Within ωB97M(2)//PBE0-D3(BJ), the gas-phase reaction BiH2Me → BiH + CH4 (remark: not checked against measurements; spin-orbit coupling is treated only roughly) is found to have a reaction enthalpy ΔHr at T = 298 K of -28.1 kJ mol⁻¹.
Within optB88-vdW//PBE0-D3(BJ), the gas-phase reaction cyclo[CH(CH3)CH2CH2CH2CH2CH2] → cyclo[C(CH3)CH2CH2CH2CH2CH2] + H (remark: not checked against measurements) is found to have a reaction enthalpy ΔrH at T = 298 K of 391.2 kJ mol⁻¹.
Within PW6B95-D3(BJ)//ωB97X-D3(BJ), the gas-phase reaction SiCl(CH3)3 + SiF(OSiH3)3 → SiF(CH3)3 + SiCl(OSiH3)3 (second reactant: a molecular model of a fluoride; surface modeled: silica) (remark: not checked against measurements) is found to have an enthalpy change of the reaction at 298 K of 13.0 kJ mol⁻¹.
the gas-phase reaction Ga(NEt2)3 + H2S → Ga(NEt2)2(SH) + HNEt2 was studied in CCSD(T)//PBE0-D3(BJ) (remark: not checked against measurements), where its reaction enthalpy ΔHr at T = 298 K equals -59.5 kJ mol⁻¹.
the gas-phase reaction CoI2 → CoI + I was studied in ωB97M(2)//PBE0-D3(BJ) (remark: not checked against measurements; spin-orbit coupling is treated only roughly), where its reaction enthalpy ΔrH at T = 298 K equals 275.4 kJ mol⁻¹.
Within r2SCAN-D4//ωB97X-D3(BJ), the gas-phase addition reaction of MoOF₄ with SiH₄ giving Mo(SiH₃)(OH)F₄ (remark: not checked against measurements; a species has a lower, rearranged form) is found to have an enthalpy change of the reaction at 298 K of 113.2 kJ mol⁻¹.
the protolytic elimination of CH₄ from SiH(CH₃)₃ + HCOOH to form SiH(CH₃)₂(OCHO) in the gas phase was studied in PW6B95-D3(BJ)//ωB97X-D3(BJ), where its enthalpy change of the reaction at 298 K equals -104.6 kJ mol⁻¹.
Within RPBE//PBE0-D3(BJ), the gas-phase reaction AlHBr2 → AlHBr + Br (remark: not checked against measurements) is found to have a reaction enthalpy ΔrH at T = 298 K of 381.2 kJ mol⁻¹.
Within ωB97M(2)//PBE0-D3(BJ), the gas-phase reaction WCp2H2 + H2O → WCp2H(OH) + H2 (remark: not checked against measurements) is found to have a reaction enthalpy ΔHr at T = 298 K of 33.6 kJ mol⁻¹.
Within optB88-vdW//PBE0-D3(BJ), the gas-phase reaction Al(CH3)I2 → Al(CH3)I + I (remark: not checked against measurements) is found to have a reaction enthalpy ΔrH at T = 298 K of 319.7 kJ mol⁻¹.
the gas-phase reaction Se(iPr)2 → SeH(iPr) + propene was studied in CCSD(T)//PBE0-D3(BJ) (remark: not checked against measurements), where its reaction enthalpy ΔHr at T = 298 K equals 88.8 kJ mol⁻¹.
TiI₄ + Si₂Cl₆ → Ti(SiCl₃)I₃ + SiCl₃I (silylation, gas phase) was studied in PBE0-D3(BJ)//ωB97X-D3(BJ) (remark: not checked against measurements), where its enthalpy change of the reaction at 298 K equals 77.3 kJ mol⁻¹.
Within PBE0-D3(BJ), the gas-phase reaction Rh(hfac)(cod) + NH3 → Rh(NH2)(cod) + Hhfac (cod: 1,5-cyclooctadiene, hfac: hexafluoroacetylacetonato) (remark: not checked against measurements) is found to have a reaction enthalpy ΔHr at T = 298 K of 196.0 kJ mol⁻¹ and a reaction entropy at 298 K and 1 bar of 59 J/(mol K).
the gas-phase reaction Ta(NEtMe)5 + NH3 → Ta(NH2)(NEtMe)4 + HNEtMe was studied in ωB97M-V//PBE0-D3(BJ) (remark: not checked against measurements), where its reaction enthalpy ΔHr at T = 298 K equals -5.2 kJ mol⁻¹, its reaction Gibbs energy, ΔrG, at T = 298 K and p = 1 bar equals -22 kJ mol⁻¹, its reaction Gibbs energy, ΔrG, at T = 500 K and p = 1 bar equals -32 kJ mol⁻¹ and its reaction Gibbs energy, ΔrG, at T = 700 K and p = 1 bar equals -43 kJ mol⁻¹.
the gas-phase oxidative addition PtCl2(CO) + CH3CH2I → Pt(C2H5)Cl2I(CO) was studied in PBE0-D3(BJ)//ωB97X-D3(BJ) (remark: the same calculation in ωB97M-V missed its lab check on transition metals' reaction enthalpies), where its enthalpy change of the reaction at 298 K equals -75.6 kJ mol⁻¹.
the gas-phase formation of WF₅I and AlFI₂ from WF₆ and AlI₃ via ligand exchange was studied in PW6B95-D3(BJ)//ωB97X-D3(BJ) (remark: not checked against measurements), where its enthalpy change of the reaction at 298 K equals 21.6 kJ mol⁻¹.
the gas-phase reaction Cu(dmap)2 + NH3 → Cu(NH2)(dmap) + Hdmap (dmap: 1-dimethylamino-2-propoxo) was studied in ωB97M-V//PBE0-D3(BJ) (remark: not checked against measurements), where its reaction enthalpy ΔHr at T = 298 K equals 109.8 kJ mol⁻¹, its reaction Gibbs energy, ΔrG, at T = 298 K and p = 1 bar equals 89 kJ mol⁻¹, its reaction Gibbs energy, ΔrG, at T = 500 K and p = 1 bar equals 74 kJ mol⁻¹ and its reaction Gibbs energy, ΔrG, at T = 700 K and p = 1 bar equals 59 kJ mol⁻¹.
the gas-phase formation of ReHCl₄ and AlH₂Cl from ReCl₅ and AlH₃ via ligand exchange was studied in PBE0-D3(BJ)//ωB97X-D3(BJ) (remark: not checked against measurements; strong spin-orbit coupling is left out), where its enthalpy change of the reaction at 298 K equals -100.0 kJ mol⁻¹.
Within ωB97M-V//ωB97X-D3(BJ), gas-phase H₂ activation by IrH(PF₃)₃ through oxidative addition to yield IrH₃(PF₃)₃ (remark: this method missed its lab check on transition metals' reaction enthalpies) is found to have an enthalpy change of the reaction at 298 K of -126.9 kJ mol⁻¹, a reaction Gibbs free energy (T = 100 °C, p = 1 bar) of -76.7 kJ mol⁻¹, a reaction Gibbs free energy (T = 200 °C, p = 1 bar) of -62.9 kJ mol⁻¹, a reaction Gibbs free energy (T = 300 °C, p = 1 bar) of -49.0 kJ mol⁻¹ and a reaction Gibbs free energy (T = 400 °C, p = 1 bar) of -35.0 kJ mol⁻¹.
Within r2SCAN-D4//ωB97X-D3(BJ), the gas-phase reaction Mo(MeCp)(CO)2(NO) + Si(OH)4 → Mo(OSi(OH)3)(CO)2(NO) + MeCpH (second reactant: a molecular model of a silanol, in a model with no Si-H; surface modeled: silica; MeCpH: 1-methylcyclopentadiene) (remark: not checked against measurements; the new group bends back onto the metal, which a surface may not allow) is found to have an enthalpy change of the reaction at 298 K of 98.4 kJ mol⁻¹.
Within PBE0-D3(BJ), the gas-phase reaction PtO2 → Pt + O2 (remark: not checked against measurements; spin-orbit coupling is treated only roughly; a ground state's spin is unsure) is found to have a reaction enthalpy ΔrH at T = 298 K of 257.9 kJ mol⁻¹ and a reaction entropy at 298 K and 1 bar of 133 J/(mol K).
Within ωB97M-V//ωB97X-D3(BJ), gas-phase CH₃CH₂I activation by Mo(CO)₅ through oxidative addition to yield Mo(C₂H₅)I(CO)₅ (remark: this method missed its lab check on transition metals' reaction enthalpies; a species has a lower, rearranged form) is found to have an enthalpy change of the reaction at 298 K of -54.2 kJ mol⁻¹, a reaction Gibbs free energy (T = 100 °C, p = 1 bar) of 8.6 kJ mol⁻¹, a reaction Gibbs free energy (T = 200 °C, p = 1 bar) of 25.8 kJ mol⁻¹, a reaction Gibbs free energy (T = 300 °C, p = 1 bar) of 42.8 kJ mol⁻¹ and a reaction Gibbs free energy (T = 400 °C, p = 1 bar) of 59.7 kJ mol⁻¹.
Within PBE0-D3(BJ)//ωB97X-D3(BJ), the gas-phase ligand exchange MoO2I2 + Al(CH3)3 → MoO2(CH3)I + Al(CH3)2I (remark: not checked against measurements) is found to have an enthalpy change of the reaction at 298 K of -34.7 kJ mol⁻¹.
Within PBE0-D3(BJ)//ωB97X-D3(BJ), the gas-phase addition MoO2I2 + HI → MoO(OH)I3 (remark: not checked against measurements) is found to have an enthalpy change of the reaction at 298 K of -7.8 kJ mol⁻¹.
Within r2SCAN+rVV10//PBE0-D3(BJ), the gas-phase reaction CH2CHC(O)CHCHCCH → CH2CHCO + CHCHCCH (remark: not checked against measurements) is found to have a reaction enthalpy ΔrH at T = 298 K of 368.3 kJ mol⁻¹.
Within rev-vdW-DF2//PBE0-D3(BJ), the gas-phase reaction Al(Me-amd)(C2H5)2 → Al(Me-amd)(C2H5)(CH2) + CH3 (Me-amd: N,N'-dimethylacetamidinate) (remark: not checked against measurements) is found to have a reaction enthalpy ΔrH at T = 298 K of 346.4 kJ mol⁻¹.
Within r2SCAN-D4//PBE0-D3(BJ), the gas-phase reaction SbMe3 + HF → SbMe2F + CH4 (remark: not checked against measurements) is found to have a reaction enthalpy ΔHr at T = 298 K of -91.9 kJ mol⁻¹.
Within PW6B95-D3(BJ)//ωB97X-D3(BJ), the protolytic elimination of H₂ from AlH(CH₃)₂ + HCl to form Al(CH₃)₂Cl in the gas phase is found to have an enthalpy change of the reaction at 298 K of -162.4 kJ mol⁻¹.
the gas-phase reaction ZnMe(NEt2) → ZnMe(NHEt) + C2H4 was studied in PBE0-D3(BJ) (remark: not checked against measurements), where its reaction enthalpy ΔHr at T = 298 K equals 95.9 kJ mol⁻¹ and its reaction entropy at 298 K and 1 bar equals 174 J/(mol K).
Within PW6B95-D3(BJ)//ωB97X-D3(BJ), the formation of Pt(SiH₂Cl)Cl(CO)₂ from PtCl₂(CO)₂ and SiH₂ via gas-phase insertion (remark: the same calculation in ωB97M-V missed its lab check on transition metals' reaction enthalpies) is found to have an enthalpy change of the reaction at 298 K of -352.0 kJ mol⁻¹.
Within CCSD(T)//ωB97X-D3(BJ), the gas-phase protolysis Ni(CH2CHCH2)Cp + HCl → NiCpCl + CH3CHCH2 (remark: the same calculation in ωB97M-V missed its lab check on transition metals' reaction enthalpies; a large T1 diagnostic) is found to have an enthalpy change of the reaction at 298 K of -16.3 kJ mol⁻¹.
Within ωB97M-V//ωB97X-D3(BJ), the gas-phase reaction HfCl4 + Si(OOH)(OSiH3)3 → Hf(OOSi(OSiH3)3)Cl3 + HCl (second reactant: a molecular model of a hydroperoxide; surface modeled: silica) (remark: not checked against measurements; the new group bends back onto the metal, which a surface may not allow) is found to have an enthalpy change of the reaction at 298 K of -37.7 kJ mol⁻¹, a reaction Gibbs free energy (T = 100 °C, p = 1 bar) of -12.7 kJ mol⁻¹, a reaction Gibbs free energy (T = 200 °C, p = 1 bar) of -6.6 kJ mol⁻¹, a reaction Gibbs free energy (T = 300 °C, p = 1 bar) of -0.8 kJ mol⁻¹ and a reaction Gibbs free energy (T = 400 °C, p = 1 bar) of 4.8 kJ mol⁻¹.